Calculated properties

Task: estimate the r2SCAN+rVV10 result for Y₆NiBr₁₀ in P-1.
Answer: elastic stiffness C45 2.5 GPa, elastic stiffness C46 -1.6 GPa and elastic stiffness C56 -0.5 GPa

Q: What does r2SCAN with spin–orbit coupling give for Rb₃VO₂S₂ in Fmm2?
A: The valence-band spin splitting is 0.00 meV and the conduction-band spin splitting is 0.00 meV.

Q: What does r2SCAN give for La2Rh4CuGa3 in P-4m2 (remark: metallic, and in good metals electrons carry most of the heat)?
A: The B/G ratio is 4.80, the longitudinal sound velocity v_L is 4.32 km/s, the transverse wave speed c_T is 1.75 km/s, the Debye velocity is 1.98 km/s, the Debye temp. is 222 K and the amorphous limit of the lattice thermal conductivity is 0.62 W/mK.

Task: estimate the r2SCAN result for Sr₄AgTi₃O₁₂ in Im-3m.
Answer: E_form -2.86 eV atom⁻¹

Task: estimate the r2SCAN result for Sr₂ZnGa₂ in C2/m.
Answer: 450 nm reflectance 49 %, 550 nm reflectance 48 %, 633 nm reflectance 51 % and 650 nm reflectance 51 %

Q: What does r2SCAN+U give for BaCu₂Ge₂O₇ in Pnma?
A: The V_zz at the Ba nucleus is -7.39 ×10²¹ V/m², the barium electric field gradient (EFG) asymmetry parameter is 0.20, the magnitude of e²qQ/h at the Ba site is 42.2 MHz, the max. NQR freq. (Ba) is 21.2 MHz, the V_zz at the Cu nucleus is -8.08 ×10²¹ V/m² and the copper electric field gradient (EFG) asymmetry parameter is 0.31.

Task: estimate the r2SCAN result for Sc4Ta2Ge3C3 in C2/c.
Answer: E_form -0.80 eV atom⁻¹

Q: What does r2SCAN give for Mg₅In₃ in Fmmm?
A: The 400–700 nm absorption cross section per volume of a sphere in water in the small-particle limit is 5.8 μm²/μm³ and the 700–1350 nm absorption cross section per volume of a sphere in water in the small-particle limit is 2.2 μm²/μm³.

Task: estimate the r2SCAN result for Ca₂YPtO₆ in P2₁/c.
Answer: mean atoms-in-molecules (AIM) charge on Ca 1.60 e, mean atoms-in-molecules (AIM) charge on Y 2.19 e, mean atoms-in-molecules (AIM) charge on Pt 1.83 e and mean atoms-in-molecules (AIM) charge on O -1.20 e

Task: estimate the r2SCAN result for NbRhIrZn in F-43m.
Answer: mean atoms-in-molecules (AIM) charge on Nb 1.52 e, mean atoms-in-molecules (AIM) charge on Rh -0.67 e, mean atoms-in-molecules (AIM) charge on Ir -1.25 e and mean atoms-in-molecules (AIM) charge on Zn 0.40 e

Task: estimate the r2SCAN result for LaYNi2Si2 in P-3m1.
Answer: 400–700 nm absorption cross section per volume of a sphere in water in the small-particle limit 28 μm²/μm³ and 700–1350 nm absorption cross section per volume of a sphere in water in the small-particle limit 5.0 μm²/μm³

Task: estimate the r2SCAN result for PbCuPuS₃ in P2₁/m.
Answer: 5f-projected electron count per Pu site in the occupied bands 5.4, VBM-referenced center of mass of the occupied Pu 5f partial DOS -0.82 eV, 3p-projected electron count per S site in the occupied bands 4.6 and VBM-referenced center of mass of the occupied S 3p partial DOS -3.55 eV

Task: estimate the r2SCAN+U result for MgNiMnF₆ in P-31c.
Answer: Curie temperature T_C 50 K, molecular-field ordering temperature 69 K, T_CW -50 K, magnon bandwidth W 18 meV, magnon stiffness constant D 55 meV Å² and micromagnetic exchange stiffness 0.63 pJ/m

Task: estimate the r2SCAN+rVV10 result for C₁₄H₁₈Cl₂N₂O₂ in P-1.
Answer: hole effective mass at 12° from [111] 2.7 mₑ, hole effective mass at 18° from [1−10] 4.3 mₑ and hole effective mass at 30° from [11−1] 7.0 mₑ

Q: What does r2SCAN give for NaCd₂ZnF₈ in Cmmm?
A: The E_form is -2.36 eV atom⁻¹.

Q: What does HSE06 give for Tl3AtF2 in P21/m?
A: The calculated VBM–CBM gap is 2.76 eV.

Task: estimate the r2SCAN with spin–orbit coupling result for S₄N₂ in P4₂nm.
Answer: valence-band spin splitting 0.00 meV and conduction-band spin splitting 0.00 meV

Q: What does r2SCAN give for Fe₇Pt in Im-3m?
A: The magnetization M is 2.47 μ_B/atom.

Q: What does r2SCAN give for Ti2FeAl in P4/mmm?
A: The mean imaginary dielectric constant ε₂ due to interband transitions at wavelengths of 800 to 2500 nm is 32.

Task: estimate the r2SCAN+U shifted to the HSE06 gap result for Bi₂FeGaO₆ in P2₁/c.
Answer: energy at which direct absorption first reaches 1 per micrometre 3.09 eV, calculated energy difference ΔE (absorption onset minus band gap) 0.16 eV, energy at which direct absorption first reaches 10 per micrometre 3.35 eV, α_dir(589 nm) 0.00 per μm and limiting efficiency of a 0.5-micrometre-thick solar cell based on the direct absorption spectrum 3.5 %

Task: estimate the r2SCAN result for PdSe in P4₂/mmc.
Answer: B/G ratio 6.53, longitudinal sound velocity v_L 3.93 km/s, transverse wave speed c_T 1.40 km/s, Debye velocity 1.59 km/s, Debye temp. 169 K and amorphous limit of the lattice thermal conductivity 0.48 W/mK

Q: What does r2SCAN give for LiAuF₂ in R-3m?
A: The calculated E_g^dir is 2.90 eV and the calculated E_gap with SO coupling is 1.17 eV.

Task: estimate the r2SCAN result for FePd₅Cu₄ in P4/mmm.
Answer: interband contribution to ε_2 at 3 eV 11 and interband contribution to ε_2 at 5 eV 5.3

Q: What does r2SCAN+U give for CaSnVO₅ in C2/c?
A: The m_e* (DOS) is 6.7 mₑ, the electron effective density of states (Nc) at 300 K is 4.4e+20 cm^-3, the energy of the next same-spin conduction band above the lowest conduction band is 0.71 eV, the effective mass (holes) is 7.0 mₑ, the density-of-states mass m_d* for holes is 9.0 mₑ and the effective density of states in the valence band at 300 K is 6.7e+20 cm^-3.